DFT results

Bi3Mg2Nb3O14 (R-3m) by DFT-r2SCAN -> mean atoms-in-molecules (AIM) charge on Bi 2.03 e, mean atoms-in-molecules (AIM) charge on Mg 1.78 e, mean atoms-in-molecules (AIM) charge on Nb 2.91 e, mean atoms-in-molecules (AIM) charge on O -1.31 e
UVF6 (Fm-3m) by DFT-HSE06 -> calculated E_gap 2.08 eV
MgZr4Ru5 (P4/mmm) by DFT-r2SCAN -> principal component of the electric field gradient at the magnesium site -0.15 ×10²¹ V/m², magnesium electric field gradient (EFG) asymmetry parameter 0.00, modulus of the magnesium nuclear quadrupole coupling e²Qq/h 0.726 MHz, highest Mg NQR frequency 0.218 MHz
BaWF7 (P21/m) by r²SCAN+U -> magnetization 0.090 T
C10H12FNO3 (P21) by r²SCAN with spin–orbit coupling -> r2SCAN gap with SOC 4.22 eV
Pu2H4Se (R-3m) by DFT-r2SCAN -> mean atomic volume 13.5 Å^3/atom
Ag2FeSiS4 (Pc) by DFT-r2SCAN -> paramagnetic Curie–Weiss temperature -34 K
ScTaCo4 (F-43m) by DFT-r2SCAN -> lightness (L*) 82, colour parameter a* 0.00, b* 2, CIE 1976 a,b chroma 2
SnV3O8 (Cm) by r²SCAN+U -> bulk modulus K 164 GPa
LiMnVO4 (Cmcm) by r²SCAN+U -> largest on-site spin moment (sphere-integrated) 4.19 μ_B, altermagnetic stabilisation energy, min E_other − min EAM -2.7 meV per magnetic atom
V2Ru3In (P4/mmm) by DFT-r2SCAN -> mean atomic volume 14.5 Å^3/atom
SrAl2Se4 (Cccm) by r²SCAN+rVV10 -> ΔE_hull 0.0 meV/atom, cohesive energy per atom 4.36 eV/atom, mass density 4.09 g/cc